Simulation summary

formula	symmetry	case	theory	remark	result
SnO2 (P42/mnm) heavily doped with Se to 1.1×10²¹ cm⁻³ (4.17% substitution of Sn)	-	regularly spaced neutral dopants, constrained to the pristine r2SCAN cell, no SO coupling	DFT (r2SCAN)	not checked against measurements	calculated in-gap impurity band centroid above the valence band edge 0.51 eV; calculated energy of the in-gap impurity band bottom with respect to the valence band edge 0.24 eV; calculated highest energy of the in-gap dopant band relative to the VB edge 0.58 eV; occupied fraction of the impurity-derived gap states 100 %; degree of localisation on Se of the impurity band in the gap 18 %; combined contribution of the sites adjacent to the Se dopant to the in-gap defect band 57 %
non-crystalline Ga-Zn oxide of metal composition Ga:Zn = 1:1	-	O atom (bonded to 2 Ga and 1 Zn; 3.08 Å from the defect) at an O vacancy (charge 0; the missing O was bonded to 2 Ga and 1 Zn; nearest metals Ga at 1.5 Å, Ga at 1.7 Å, Zn at 2.5 Å, Ga at 3.5 Å and Ga at 3.8 Å)	DFT (r2SCAN)	such values missed their lab check; a learned potential made the glass	¹⁷O QCC (C_Q) 4.82 MHz; asymmetry parameter η of the electric field gradient tensor 0.54
adsorbate-free RuAl(110)	-	ordered monolayer of the amine C4H11N (R-NH2 → RNH2*, R = butyl), molecular coverage 3.99 nm⁻², 1 per periodic cell	rev-vdW-DF2	this kind of calculation missed its lab check; r2SCAN+rVV10's magnetism here may be an artefact; such changes were mostly too negative	work function change upon coating -2.59 eV
Ge	Fd-3m	ordered alloy with Se on 1 of 16 Ge sites, neutral Ge15Se cell of symmetry F-43m, in shear on (111) along [11-2], other stresses relaxed	DFT (r2SCAN)	-	volume strain εV under 21% applied shear strain -2.1 %; volume strain εV under 24.5% applied shear strain -2.6 %; volume strain εV under 28% applied shear strain -3.4 %; volume strain εV under 31.5% applied shear strain -4.0 %; volume strain εV under 35% applied shear strain -4.7 %; volume strain εV under 35.9% applied shear strain -4.9 %
Si vacancy plus 2 H atoms near the interface of HfSiO4 on an Si(001) substrate	-	depth 3.1 Å in the Si, upper (001) face against HfSiO4, interface 1	hybrid DFT (HSE06)	one site in one model; this method missed its lab check	isotropic Si-29 hyperfine coupling constant of the atom with the largest spin density, charge state +1 -87.9 MHz
the aqueous cleavage of the Ti-O bond of Ti(OH)3-OTi(OH)3 (a cluster model of TiO2) by H3PO4	-	no further explicit waters, etchant at 1 mol/L, a path on which the metal first binds the new group	PBE0-D3(BJ)/SMD//B3LYP-D4	this method missed its lab check; includes the metal's uptake of water; the metal may hold too few waters; forms with a further bridge, which can be much lower, were left out	Gibbs energy ΔG of the post-reactive complex relative to the reactants at infinite separation (25 °C) -14.4 kJ/mol
amorphous In-Ga-Zn oxide (In:Ga:Zn = 2:3:1)	-	O atom (bonded to 4 Ga; 2.53 Å from the defect) at an O vacancy holding one H (charge -1; as H on metal; the missing O was bonded to 1 In, 2 Ga and 1 Zn; nearest metals In at 1.6 Å, Ga at 2.0 Å, Ga at 2.1 Å, Zn at 2.7 Å and Ga at 3.5 Å)	LAK on r2SCAN geometries	such values missed their lab check; a learned potential made the glass; it may ionize in a larger cell; metals trap two of the electrons, and in HSE06 such forms are almost never as stable as charge +1	¹⁷O QCC (C_Q) 3.84 MHz
twofold-coordinated N with a dangling bond (bonded to two Si) near the Si3N4/Si(001) interface	-	1.6 Å into the amorphous Si3N4 from interface 1, total charge 0, reaction: N-H → bare N + H in a nearby bond	hybrid DFT (HSE06)	one path at one site in one model; the bonds that change differ from those named; the products have a lower arrangement; not checked against measurements	reverse activation energy 0.59 eV; energy of the final state relative to the initial state 1.82 eV